DFT results

r2SCAN+rVV10//rev-vdW-DF2 gives SiCl3CH3/Mo3Si(110) (Si-terminated) (remark: the same calculation in rev-vdW-DF2 missed its lab check) an adsorption energy (negative if bound) of -0.52 eV and a formation energy (against CH4(g), SiH4(g), HCl(g) and H2(g)) of -3.01 eV. RPBE ΔSCF on r2SCAN+rVV10 geometries gives a surface Ru atom (bonded to 6 Al and 4 Ru, and to Mo of the adsorbate; level with the adsorbate-free surface's top heavy atom) beside reacted MoOCl4 (split into Cl3MoO (on Al and Ru) and Cl (on Al and Ru)) on bare RuAl(110) (coverage 1.00 per nm²) (remark: its lab check passed, but had no case like this; other products may be lower) a core-level Ru 3d5/2 binding-energy shift (relative to the substrate's own line) of 0.58 eV. r2SCAN-D4//ωB97X-D3(BJ) predicts that the gas-phase electron-impact dissociative ionization e + ZnF2 → ZnF⁺ + F + 2e (remark: not checked against measurements) has a thermochemical threshold energy at 0 K of 14.74 eV. r2SCAN+rVV10 predicts that an F atom (in F3Ge; bonded to Ge) of reacted GeF4 (split into F3Ge (on Cu) and F (on Cu)) on bare (111)-oriented copper surface (at a coverage of 1.14/nm²) (remark: other products may be lower) has a bond length F-Ge of 1.72 Å and a height above the adsorbate-free surface's top heavy atom of 3.8 Å. r²SCAN predicts that an In atom (bonded to 5 O; 3.39 Å from the defect) at an O vacancy (charge +2; the missing O was bonded to 3 In and 1 Zn; nearest metals Zn at 2.5 Å, In at 2.6 Å, In at 2.7 Å, In at 2.7 Å and In at 3.0 Å) in a-In-Zn-O (cation ratio In:Zn = 5:1) (remark: such values missed their lab check, which had only other elements; a learned potential made the glass) has a quadrupole coupling C_Q of ¹¹⁵In of -248 MHz and a field-gradient asymmetry η of 0.83. PBEsol on HSE06 geometries gives a complex of a nitrogen atom occupying an oxygen lattice site and interstitial hydrogen in hafnon (hafnium silicate) (charge +1, spin 1/2, about C1 symmetry, nucleus: N with 1 H at 1.03 Å, 1 Si at 1.75 Å and 2 Hf at 2.23 to 2.69 Å, part of the defect and with the most spin) (remark: this charge is never the stable one) an isotropic ¹⁴N hyperfine coupling a of 17.6 MHz, an axial ¹⁴N hyperfine coupling b (A∥ = a + 2b) of 31.4 MHz, a quadrupole coupling eQVzz/h of ¹⁴N of 3.71 MHz and a net spin on the atom (in its Voronoi cell) of 0.609 electrons. PBEsol gives the band of the bend of SiH bonded to two Ge (the higher in wavenumber of 2 such; one mode per cell) at the reacting site after the step Cl* + H* → HCl(g) (with both atoms from the first of two neighbouring top atoms that aren't dimerised (SiH-Cl and SiH-H); each site atom also has an outer H) on otherwise H-covered Ge(001)-2×1, with its top layer of Si (2.6 nm² surface cell) (remark: not checked against measurements; the product may have lower forms) an infrared intensity (per cell, field normal to the surface) of 0.0 km/mol. r2SCAN-D4/SMD//B3LYP-D4 predicts that the reaction of HF2⁻ with GeH(GeH3)2-H (a germanium cluster model) in water that breaks the Ge–H bond (adduct-free direct pathway, 1 M etchant, 4 added explicit waters) (remark: this method missed its lab check; ωB97M-V's barriers for Ge and SiGe are far above those from measured etch rates) has a Gibbs energy barrier at 25 °C (largest rise from the reactants or any minimum reached first) of 123.3 kJ/mol and a log10 of the Eyring rate per bond in s⁻¹ (25 °C, 1 mol/L of etchant) of -8.8.